DFT results

r2SCAN + T-matrix and Boltzmann transport run on β-Ga2O3 (C2/m), Sr on Ga's site, octahedral Ga site, charge -1, no free-carrier scattering, 1e20 defects/cm³ (remark: this method missed its lab check on dopants that give free carriers; the longest shear waves are probably too slow) finished: average inverse relaxation time for phonon-defect scattering at 1 THz (mass term only) = 0.0055 ns⁻¹
r2SCAN + T-matrix and Boltzmann transport run on bixbyite In2O3 (Ia-3), B on O's site, charge +5, B relaxed off the site, like an interstitial beside a vacancy, no free-carrier scattering, 1e20 defects/cm³ (remark: this method missed its lab check on dopants that give free carriers) finished: average inverse relaxation time for phonon-defect scattering at 0.5 THz (mass term only) = 3.1e-05 ns⁻¹, average inverse relaxation time for phonon-defect scattering at 1 THz (mass term only) = 0.00047 ns⁻¹, average inverse relaxation time for phonon-defect scattering at 1.5 THz (mass term only) = 0.0023 ns⁻¹, average inverse relaxation time for phonon-defect scattering at 2 THz (mass term only) = 0.0070 ns⁻¹, average inverse relaxation time for phonon-defect scattering at 3 THz (mass term only) = 0.025 ns⁻¹, average inverse relaxation time for phonon-defect scattering at 4 THz (mass term only) = 0.030 ns⁻¹
PBEsol (partly with r2SCAN force constants) + T-matrix and Boltzmann transport run on 3C-SiC (F-43m), Fe on C's site, charge +3, 3 unpaired electrons, Fe relaxed off the site, like an interstitial beside a vacancy, no free-carrier scattering, 1e20 defects/cm³ (remark: the same calculation in r2SCAN missed its lab check on dopants that give free carriers; leaves out scattering by the defect's spin or reorientation; from a small supercell, whose images affect the defect strongly) finished: average inverse relaxation time for phonon-defect scattering at 2 THz (mass term only) = 0.21 ns⁻¹, average inverse relaxation time for phonon-defect scattering at 3 THz (mass term only) = 1.3 ns⁻¹, average inverse relaxation time for phonon-defect scattering at 4 THz (mass term only) = 5.8 ns⁻¹, average inverse relaxation time for phonon-defect scattering at 6 THz (mass term only) = 82 ns⁻¹, average inverse relaxation time for phonon-defect scattering at 8 THz (mass term only) = 94 ns⁻¹, average inverse relaxation time for phonon-defect scattering at 12 THz (mass term only) = 48 ns⁻¹
r2SCAN + T-matrix and Boltzmann transport run on zinc-blende InAs (F-43m), V on In's site, neutral, 2 unpaired electrons, 1e20 defects/cm³ (remark: this method missed its lab check; leaves out scattering by the defect's spin or reorientation; the host's gap nearly or wholly closes in this functional) finished: average inverse relaxation time for phonon-defect scattering at 0.5 THz (mass term only) = 0.019 ns⁻¹, average inverse relaxation time for phonon-defect scattering at 1 THz (mass term only) = 0.44 ns⁻¹, average inverse relaxation time for phonon-defect scattering at 1.5 THz (mass term only) = 5.6 ns⁻¹, average inverse relaxation time for phonon-defect scattering at 2 THz (mass term only) = 23 ns⁻¹